DFT results

| compound | space group | system | functional | remark | electron effective mass m* [m₀] |
|---|---|---|---|---|---|
| yttrium scandium oxide (Y$_{3}$ScO$_{6}$) | R3, #146 | ε$_{biax}$ = +0.5% in the (10$\bar{1}$0) plane | DFT-LDA | - | 0.68 |
| gallium aluminum nitride (GaAl$_{3}$N$_{4}$) | P$\bar{4}$3m, #215 | applied [001]–[110] shear of +5.4% | DFT (PBEsol) | - | 0.42 |
| WMoTe4 | - | sheet, +2.4% biaxial strain in its plane | PW91 | - | 0.37 |
| cadmium zinc chloride (Cd$_{2}$ZnCl$_{6}$) | P$\bar{3}$m1, #164 | ε_[11$\bar{2}$0] = +3%, uniaxial | PBE+D3(BJ) | - | 0.37 |
| In2PI | P-6m2 | - | rev-vdW-DF2 | - | 0.73 |
| strontium magnesium tin hydride (SrMg$_{2}$SnH$_{8}$) | P$\bar{3}$m1, #164 | - | DFT (PBE) | - | 0.38 |
| indium gallium aluminum nitride (In$_{3}$GaAlN$_{5}$) | Cm, #8 | - | revPBE+D3(BJ) | - | 0.07 |
| NaLiSO | P3m1 | - | DFT (PBE) | doubtful: the gap is so narrow that the bands may be inverted | 0.55 |
| indium gallium phosphide (InGa$_{2}$P$_{3}$) | Cm, #8 | - | DFT-LDA | - | 0.17 |
| vanadium tantalum oxide (VTaO$_{4}$) | Cmc2$_{1}$, #36 | - | DFT (PBE) | - | 1.23 |
| Ta3VO10 | Pm | - | DFT (PBE) | doubtful | 2.67 |
| lutetium yttrium oxide (LuYO$_{3}$) | P3m1, #156 | - | DFT (PBE) | doubtful | 0.48 |